- Ta3MnRu2, (110)-oriented film, about 9 Å thick, with V for the outermost Mn: HSE06 theoretical energy band gap 0.0 eV
- Zn6S5Se in No. 157: PBEsol theoretical energy band gap 2.0 eV
- BiSb3Se6(100) surface in No. 11, 11.4 Å film: PBEsol theoretical energy band gap 0.5 eV
- Cd4ZnSSe4 in No. 44: HSEsol theoretical energy band gap 1.5 eV
- MnNiSeS3 in No. 8: PBEsol+DMFT theoretical energy band gap 0.0 eV
- MgIr8, (110)-oriented film, about 12 Å thick ({100} on the underlying cubic axes): HISS theoretical energy band gap 0.0 eV
- Fe5Pt4Pd(101) surface in No. 123, 10.6 Å film: HSE06 theoretical energy band gap 0.0 eV
- MgTiZn2, (110) film, about 9 Å thick, with Al for the outermost Mg: HSE06 theoretical energy band gap 0.0 eV
- Mg2ScZn(110) surface in No. 99, 4.4 Å film: HSEsol theoretical energy band gap 0.0 eV
- tin sesquiselenide in No. 164, 2D sheet, 2 layers: HSE12s theoretical energy band gap 0.0 eV
- lithium tungstate(IV), (100) slab, 9.8 Å film: r2SCAN theoretical energy band gap 4.2 eV; vs experimental value: bulk Li2WO4 (R-3): optical gap 3.5 eV (indirect-transition Tauc fit, Kubelka-Munk Tauc plot)
- Zn4Al3 in No. 176: HSEsol theoretical energy band gap 0.0 eV
- InSbSe3 in No. 36: HISS theoretical energy band gap 0.9 eV; vs experimental value: InSbSe3 (α, orthorhombic): band gap 1.1 eV
- Ru2RhAl3(10-10) surface in No. 164, 7.3 Å film: HSE12s theoretical energy band gap 0.0 eV
- Ir3ZnGa2 in No. 123: HSE06 theoretical energy band gap 0.0 eV
- La3Al3Si(010) surface in No. 44, 4.4 Å film: HSE12+SOC theoretical energy band gap 0.0 eV